{"formula": "In4SSe2Te", "case": "free-standing 2D crystal", "xc": "DFT-PBE", "remark": "doubtful", "ionization potential (IP) [eV]": 5.7}
{"formula": "gallium selenide (GaSe)", "case": "free-standing 2D crystal, -3% uniaxial strain in its plane, at right angles to a shortest lattice vector", "xc": "DFT-PBE", "ionization potential (IP) [eV]": 5.8}
{"formula": "HfO2", "case": "sheet", "xc": "DFT-PBE", "ionization potential (IP) [eV]": 6.7}
{"formula": "boron antimonide (BSb)", "case": "free-standing 2D crystal", "xc": "DFT-PBEsol", "ionization potential (IP) [eV]": 4.6}
{"formula": "tin disulfide (SnS2)", "case": "free-standing 2D crystal", "xc": "DFT (r2SCAN)", "ionization potential (IP) [eV]": 7.1}
{"formula": "Si2AsP", "case": "sheet", "xc": "DFT (LDA)", "remark": "doubtful", "ionization potential (IP) [eV]": 5.9}
{"formula": "copper indium diselenide (CuInSe2)", "case": "free-standing 2D crystal, on the lattice of CuInTe2", "xc": "DFT-PBEsol", "ionization potential (IP) [eV]": 5.3}
{"formula": "HfS2Se2Zr", "case": "free-standing 2D crystal, +3% biaxial strain in its plane", "xc": "HSE06@PBE", "remark": "doubtful", "ionization potential (IP) [eV]": 6.6}
{"formula": "tin selenide (SnSe)", "case": "free-standing 2D crystal", "xc": "rSCAN", "ionization potential (IP) [eV]": 4.8}
{"formula": "germanium telluride (GeTe)", "case": "free-standing 2D crystal", "xc": "WC", "ionization potential (IP) [eV]": 4.6}
{"formula": "tellurium monoiodide (TeI)", "case": "free-standing 2D crystal, +0.75% biaxial strain in its plane", "xc": "WC", "ionization potential (IP) [eV]": 5.4}
{"formula": "silicon phosphide (SiP)", "case": "free-standing 2D crystal, -2% biaxial strain in its plane", "xc": "DFT (r2SCAN)", "ionization potential (IP) [eV]": 6.0}